Crystal & Case & Theory & Remark & Zero-field Pz of the mid-film structure (cubic fluorite reference) [μC/cm²] & Dielectric displacement at the film centre [μC/cm²] & Through-thickness strain in the middle of the film relative to bulk strained to the same in-plane lattice [%] & Bulk-averaged out-of-plane polar cation–anion offset Δz_bulk [Å] \\
\hline
polar Pca2_1 Hf₀.₅Zr₀.₅O₂(001) slab between two RuAl(110) electrodes held at the same potential & thickness 8 cation planes, ordered alloy, CsCl-structured RuAl at the film's in-plane lattice, abrupt single-domain model, polarization from the cubic fluorite reference, 1/2 O per outermost cation added at the top interface, P pointing down, away from the top interface & r2SCAN+rVV10 & not checked against measurements & 54.6 & 54.7 & -0.1 & 0.29 \\